hexagonal CaCu6LaSc in P6/mmm, hexagonal
functional: r2SCAN
volume: 18.3 Å^3/atom

tetragonal GeLi2RaSe4 in I-42m, tetragonal, [100] axis strained uniaxially by -2.4%
functional: DD-r²SCANH
theoretical min. direct gap: 2.944 eV

As2S2Se in R3m
functional: PET-OMAD-S+D3(BJ) (machine-learned potential)
formation energy per atom: -0.20 eV/atom

monoclinic ordered In0.1Ga0.1Al0.8As0.4P0.6 in Pm, monoclinic, biaxial ε∥ = -0.75%, (001) plane
functional: GLLB-SC
remark: doubtful
electron band mass: 0.34 mₑ

orthorhombic Ca2MnSe3 in Cmcm, orthorhombic, treated as non-magnetic
functional: r2SCAN
energy relative to the FM-initialized state: 2903 meV per Mn atom

Mn3FePt4 in P4/mmm
functional: r2SCAN
remark: not the ground state
electronic density of states near the Fermi level (within about 0.2 eV): 0.371 states/eV per atom
spin polarization P close to the Fermi level: -39.52 %
maximum local spin moment: 4.159 μ_B
local orbital moment on the most magnetic species: 0.021 μ_B

CaInBr3 in Pnma
functional: r2SCAN
D_calc: 3.885 g/cm3
mean nearest-neighbor separation: 2.921 angstrom
lattice parameter a: 10.01 angstrom
unit-cell edge length b: 4.290 angstrom
c: 15.71 angstrom
mean distance between the calcium site and the 6 closest atoms: 2.902 angstrom

triclinic Ir2RhSe8 in P-1, triclinic
functional: PBEsol
formation energy per atom: -0.37 eV/atom

tetragonal BaN2Zr in I-42d, tetragonal
functional: LDA
electron band mass: 0.41 mₑ

monoclinic Al6CoCu3Ni2 in Pm, monoclinic
functional: MACE-MPA-0 (machine-learned potential)
formation energy per atom: -0.42 eV/atom

monoclinic Ag2Cu2Pd3 in C2/m, monoclinic
functional: r2SCAN
remark: without LO-TO splitting
highest Γ-point phonon frequency: 210 cm⁻¹

rhombohedral As2Ga2In5Sb5 in R3m, rhombohedral
functional: r2SCAN
volume: 31.5 Å^3/atom

cubic Pd7V in Fm-3m, cubic
functional: HSE06
net spin moment: 0.13 Bohr magnetons per atom

trigonal Ge4Pd6Pt in P3m1, trigonal
functional: r2SCAN
theoretical band-gap energy: 0.00 eV

monoclinic Ta6Ti2Zr in C2/m, monoclinic
functional: PET-OMat-S (machine-learned potential)
Hill shear modulus: 28.92 GPa
Hill-averaged Young's modulus: 81.29 GPa
polycrystalline Poisson's ratio ν (Hill average): 0.406
polycrystalline P-wave velocity: 3.788 km/s
transverse elastic wave velocity in the polycrystal: 1.509 km/s
elastic Debye temperature θD: 192.5 K

orthorhombic scandium(III) selenide in Fddd, orthorhombic
functional: HSE06
theoretical band-gap energy: 1.48 eV
expt.: band gap 2.13 eV

Tl2BiO5 in C2/c, -2.25% uniaxial strain along [100]
functional: r2SCAN
electronic density of states near the Fermi level (within about 0.4 eV): 0.192 states/eV per atom
strain-induced change in total energy: 1.132 meV per atom
σ (uniaxial, tension positive): -0.905 GPa

cubic Mn4MoTi in F-43m, cubic, biaxial ε∥ = +1.6%, (001) plane
functional: MACE-MPA-0 (machine-learned potential)
strain-induced change in total energy: 4.591 meV per atom
average in-plane stress (tensile positive): 3.610 GPa

tetragonal Al2Ba3O6 in I4/mmm, tetragonal
functional: r2SCAN
hole effective mass (harmonic mean over directions): 1.151 mₑ
optical transition energy (median): 10.05 eV

Cu2CdIn2Se5 in Cm
functional: r2SCAN
shortest bond length from In to its first coordination sphere: 2.587 angstrom
maximum first-shell bond length around indium: 2.651 angstrom

monoclinic O4TaTi in C2/m, monoclinic
functional: r2SCAN
average first-shell bond length around the Ta site: 1.791 angstrom

triclinic C8H9NO in P-1, triclinic
functional: rVV10
formation energy per atom: -0.24 eV/atom

orthorhombic tantalum phosphide in Cmcm, orthorhombic, biaxial ε∥ = +1%, (001) plane
functional: LDA
electronic density of states near the Fermi level (within about 0.2 eV): 0.483 states/eV per atom
Fermi velocity averaged over the Fermi surface: 4.751 10⁵ m/s
strain-induced change in total energy: 3.879 meV per atom
average in-plane stress (tensile positive): 4.310 GPa

rhombohedral Bi3Se4 in R-3m, rhombohedral
functional: LDA
electronic density of states near the Fermi level (within about 0.2 eV): 0.400 states/eV per atom